MoNiAs (Pnma) | DFT-r2SCAN | electrons per atom (filled shells, As 4p): 3.6 | band centre from the Fermi level (filled shells, As 4p): -5.70 eV
Nb2RhTe4 (C2/m) | DFT-r2SCAN | elastic constant (C46): 6.8 GPa
Sb8Te9 (R-3m, No. 166) | r2SCAN+rVV10 | bulk modulus: 33 GPa
C5H6N2O4 (P-1) | r2SCAN+rVV10 shifted to the HSE06 gap | onset of direct absorption at 1 per μm: 5.74 eV | computed onset above band gap: 0.85 eV | onset of direct absorption at 10 per μm: 6.14 eV | direct absorption at 589 nm: 0.00 per μm | efficiency of an ideal solar cell 0.5 μm thick by direct absorption: 0.0 %
C2H4N8O2Rb2 (P21/c, No. 14) | r2SCAN+rVV10 | distance to the next valence band: 0.00 eV
KLaF4 (Pnma, No. 62) | DFT-HSE06 | computed least direct gap: 9.41 eV | computed band gap with spin-orbit coupling: 9.33 eV
SnTeI6 (C2/m) | r2SCAN+rVV10 | mean Bader charge (Sn): 1.08 e | mean Bader charge (Te): 0.64 e | mean Bader charge (I): -0.29 e
Ga2TeS4 (I4/m, No. 87) | GW (G0W0 from r2SCAN) | computed least direct gap: 3.33 eV | quasiparticle weight at valence top: 0.77 | quasiparticle weight at conduction bottom: 0.79 | computed band gap with spin-orbit coupling: 2.91 eV | computed least direct gap with spin-orbit coupling: 3.21 eV
Sc4RuCu2Zn (R-3m, No. 166) | DFT-r2SCAN | field gradient Vzz (Ru): 1.59 ×10²¹ V/m² | field gradient's asymmetry (Ru): 0.00 | quadrupole coupling size (Ru): 17.7 MHz | highest NQR line (Ru): 5.31 MHz | field gradient Vzz (Cu): -0.55 ×10²¹ V/m² | field gradient's asymmetry (Cu): 0.00
Ti3Fe4Zn (P4/mmm) | DFT-r2SCAN | interband ε2 (0.5 eV): 75 | interband ε2 (0.75 eV): 51 | interband ε2 (1 eV): 35 | interband ε2 (1.25 eV): 25 | interband ε2 (1.5 eV): 18 | interband ε2 (2 eV): 17
Au5In4Sn (I4/m, No. 87) | DFT-r2SCAN | states at the Fermi level: 0.35 per eV per atom
Rb3TlTh2S6 (C2/m) | DFT-HSE06 | computed band gap: 2.25 eV
Rb2TiTeSe2 (C2/m, No. 12) | r2SCAN+rVV10 | field gradient Vzz (Ti): 4.13 ×10²¹ V/m² | field gradient's asymmetry (Ti): 0.36 | quadrupole coupling size (Ti): 24.7 MHz | highest NQR line (Ti): 5.22 MHz | field gradient Vzz (Te): 5.57 ×10²¹ V/m² | field gradient's asymmetry (Te): 0.92
CsRb2As (P63/mmc, No. 194) | r2SCAN+rVV10 | energy above hull: 40 meV/atom | cohesive energy: 1.78 eV/atom | density: 3.57 g/cm³
BaCaPt (P4/nmm, No. 129) | DFT-r2SCAN | shear modulus: 11.3 GPa | Young's modulus: 30.8 GPa | Poisson ratio: 0.36 | density: 6.58 g/cm³ | hydrostatic bulk modulus: 36.2 GPa | universal anisotropy index: 0.95
Hf2Co17 (R-3m, No. 166) | DFT-r2SCAN | mean Bader basin volume (Hf): 13.6 Å³ | mean Bader basin volume (Co): 11.8 Å³
NiP3O9 (P-1) | r2SCAN+U | computed least direct gap: 0.54 eV
Ti4In2CN (P-3m1, No. 164) | DFT-r2SCAN | bulk modulus: 144 GPa
Hf2InN (R-3m) | DFT-r2SCAN | colour CIELAB (L*): 79 | colour CIELAB (a*): -1 | colour CIELAB (b*): 3 | colour CIELAB (C*): 3
La8As3P4 (C2/m) | r2SCAN+rVV10 | resistivity times mean free path along worst axis: 40.8 ×10⁻¹⁶ Ω m²
Pt5Cu2Ge (Pbam, No. 55) | DFT-r2SCAN | electrons per atom (filled shells, Ge 4p): 2.8 | band centre from the Fermi level (filled shells, Ge 4p): -5.32 eV
SrPuBr6 (R-3, No. 148) | r2SCAN+U | net moment: 0.50 μB/atom
Mg3CoO4 (Cmmm, No. 65) | DFT-HSE06 | computed band gap: 4.41 eV
NiAlF5 (Immm, No. 71) | r2SCAN+U | mean field temperature: 14 K | Curie Weiss temperature: -15 K | magnon bandwidth: 3.8 meV | fastest magnon speed: 2.0 km/s